{"compound": "Sc2S3", "space_group": "C2/m", "system": "(010) surface, ending in ScS2 over Sc2S2", "method": "DFT (r2SCAN)", "out-of-plane displacement of outer sulfur atoms (positive away from the slab centre) [Å]": 0.04, "out-of-plane displacement of outer scandium atoms (positive away from the slab centre) [Å]": -0.28}
{"compound": "AgCoPtO4", "space_group": "Imma", "system": "(101) surface, ending in half a plane of Co over Ag", "method": "r2SCAN+U", "out-of-plane displacement of outer cobalt atoms (positive away from the slab centre) [Å]": -0.22}
{"compound": "Sc4N3", "space_group": "R-3m", "system": "(10-11) surface, ending in Sc over N, Sc, Sc, N and N", "method": "DFT (r2SCAN)", "out-of-plane displacement of outer scandium atoms (positive away from the slab centre) [Å]": -0.11}
{"compound": "CaWO4", "space_group": "P2/c, No. 13", "system": "(010) facet, terminated by 2 O over Ca", "method": "DFT (r2SCAN)", "out-of-plane displacement of outer oxygen atoms (positive away from the slab centre) [Å]": 0.05}
{"compound": "La3WO6(BO3)", "space_group": "P63, No. 173", "system": "(11-20) facet, terminated by La over La and 2 O", "method": "DFT (r2SCAN)", "out-of-plane displacement of outer lanthanum atoms (positive away from the slab centre) [Å]": -0.36}
{"compound": "Ca2RuO4", "space_group": "P21/c, No. 14", "system": "(11-1) facet, terminated by O over Ca", "method": "DFT (r2SCAN)", "out-of-plane displacement of outer oxygen atoms (positive away from the slab centre) [Å]": -0.01}
{"compound": "Ag2P2O7", "space_group": "C2/m", "system": "(110) surface, ending in 2 O over Ag", "method": "DFT (r2SCAN)", "out-of-plane displacement of outer oxygen atoms (positive away from the slab centre) [Å]": 0.03}
{"compound": "LaMoO4F", "space_group": "C2/m, No. 12", "system": "(001) facet, terminated by O over Mo", "method": "DFT (r2SCAN)", "out-of-plane displacement of outer oxygen atoms (positive away from the slab centre) [Å]": -0.08}
{"compound": "La2PdGa10", "space_group": "I4/mmm, No. 139", "system": "(116) facet, terminated by Ga over 3 Ga", "method": "DFT (r2SCAN)", "out-of-plane displacement of outer gallium atoms (positive away from the slab centre) [Å]": -0.05}
{"compound": "BaAg2GeS4", "space_group": "I-42m, No. 121", "system": "(001) facet, terminated by a half-occupied layer of Ag over 2 S", "method": "DFT (r2SCAN)", "out-of-plane displacement of outer silver atoms (positive away from the slab centre) [Å]": -0.82}
{"compound": "In2SnTe", "space_group": "I-42d, No. 122", "system": "(110) facet, terminated by In over SnTe", "method": "r2SCAN+rVV10", "out-of-plane displacement of outer indium atoms (positive away from the slab centre) [Å]": -0.62}
{"compound": "K2Mn(SO4)2·2H2O", "space_group": "P-1, No. 2", "system": "(100) facet, terminated by O over O, O and H", "method": "r2SCAN+U", "out-of-plane displacement of outer oxygen atoms (positive away from the slab centre) [Å]": -0.10}
{"compound": "NiPtF6", "space_group": "R-3, No. 148", "system": "(01-12) facet, terminated by a half-occupied layer of F over 2 F and NiPt", "method": "r2SCAN+U", "out-of-plane displacement of outer fluorine atoms (positive away from the slab centre) [Å]": 0.00}
{"compound": "Ba2N", "space_group": "R-3m", "system": "(0001) surface, ending in Ba over N", "method": "r2SCAN+rVV10", "out-of-plane displacement of outer barium atoms (positive away from the slab centre) [Å]": -0.03}
{"compound": "EuAl2Ge", "space_group": "Pnma", "system": "(001) surface, ending in Al over EuGe", "method": "DFT (r2SCAN)", "out-of-plane displacement of outer aluminum atoms (positive away from the slab centre) [Å]": 0.14}
{"compound": "ScAgInSn", "space_group": "Pmmm, No. 47", "system": "(010) facet, terminated by a half-occupied layer of AgSn over ScIn", "method": "DFT (r2SCAN)", "out-of-plane displacement of outer silver atoms (positive away from the slab centre) [Å]": -0.27, "out-of-plane displacement of outer tin atoms (positive away from the slab centre) [Å]": -0.04}
{"compound": "SrIn", "space_group": "Fdd2, No. 43", "system": "(010) facet, terminated by Sr over Sr and 2 In", "method": "DFT (r2SCAN)", "out-of-plane displacement of outer strontium atoms (positive away from the slab centre) [Å]": 0.00}
{"compound": "Sr9Cu2Zn4O14", "space_group": "C2/m, No. 12", "system": "(001) facet, terminated by Zn over O", "method": "DFT (r2SCAN)", "out-of-plane displacement of outer zinc atoms (positive away from the slab centre) [Å]": -0.12}
{"compound": "rocksalt CaS", "space_group": "Fm-3m, No. 225", "system": "(210) facet, terminated by CaS over CaS", "method": "DFT (r2SCAN)", "out-of-plane displacement of outer calcium atoms (positive away from the slab centre) [Å]": -0.14, "out-of-plane displacement of outer sulfur atoms (positive away from the slab centre) [Å]": 0.02}
{"compound": "BaDy2NiO5", "space_group": "Immm", "system": "(010) surface, ending in 2 O over BaDy2NiO", "method": "r2SCAN+U", "out-of-plane displacement of outer oxygen atoms (positive away from the slab centre) [Å]": -0.52}
{"compound": "Sc2BiSb", "space_group": "P63/mmc, No. 194", "system": "(10-11) facet, terminated by a half-occupied layer of Sb over Bi", "method": "r2SCAN+rVV10", "out-of-plane displacement of outer antimony atoms (positive away from the slab centre) [Å]": 0.06}
{"compound": "MgHg4Te5", "space_group": "I-4m2, No. 119", "system": "(100) facet, terminated by MgHg4Te5 over MgHg4Te5", "method": "r2SCAN+rVV10", "out-of-plane displacement of outer magnesium atoms (positive away from the slab centre) [Å]": -0.55, "out-of-plane displacement of outer mercury atoms (positive away from the slab centre) [Å]": -0.63}
{"compound": "wurtzite-stannite Cu2MnGeS4", "system": "(010) facet, terminated by 2 S over 2 Cu", "method": "DFT (r2SCAN)", "out-of-plane displacement of outer sulfur atoms (positive away from the slab centre) [Å]": 0.06}
{"compound": "hexagonal Li3P", "space_group": "P63/mmc", "system": "(10-11) surface, ending in Li over 2 Li", "method": "DFT (r2SCAN)", "out-of-plane displacement of outer lithium atoms (positive away from the slab centre) [Å]": -0.35}
{"compound": "CaMgPt2Si2", "space_group": "P-3m1", "system": "(0001) surface, ending in half a plane of Ca over PtSi", "method": "DFT (r2SCAN)", "out-of-plane displacement of outer calcium atoms (positive away from the slab centre) [Å]": -0.39}
{"compound": "Rb2NaMnO4", "space_group": "P21/m", "system": "(10-1) surface, ending in Rb over O", "method": "r2SCAN+U", "out-of-plane displacement of outer rubidium atoms (positive away from the slab centre) [Å]": -0.14}
{"compound": "Bi3Se2S2", "space_group": "C2/m, No. 12", "system": "(110) facet, terminated by Se over Bi", "method": "r2SCAN+rVV10", "out-of-plane displacement of outer selenium atoms (positive away from the slab centre) [Å]": -0.20}
{"compound": "pyrite-type RuO2", "system": "(110) facet, terminated by O over Ru2O2", "method": "DFT (r2SCAN)", "out-of-plane displacement of outer oxygen atoms (positive away from the slab centre) [Å]": 0.04}
{"compound": "BaPdSb2", "space_group": "Cmcm, No. 63", "system": "(001) facet, terminated by BaPdSb2 over BaPdSb2", "method": "r2SCAN+rVV10", "out-of-plane displacement of outer barium atoms (positive away from the slab centre) [Å]": -0.06, "out-of-plane displacement of outer palladium atoms (positive away from the slab centre) [Å]": -0.30, "out-of-plane displacement of outer antimony atoms (positive away from the slab centre) [Å]": -0.01}
{"compound": "MgTiCo4", "space_group": "F-43m", "system": "(100) surface, ending in half a plane of Mg over 2 Co", "method": "DFT (r2SCAN)", "out-of-plane displacement of outer magnesium atoms (positive away from the slab centre) [Å]": 0.02}
{"compound": "AgPdRhO4", "space_group": "Imma, No. 74", "system": "(110) facet, terminated by a half-occupied layer of Ag over 2 O", "method": "DFT (r2SCAN)", "out-of-plane displacement of outer silver atoms (positive away from the slab centre) [Å]": -0.59}
{"compound": "Nb2O3", "space_group": "C2/c, No. 15", "system": "(110) facet, terminated by O over O and Nb", "method": "DFT (r2SCAN)", "out-of-plane displacement of outer oxygen atoms (positive away from the slab centre) [Å]": -0.05}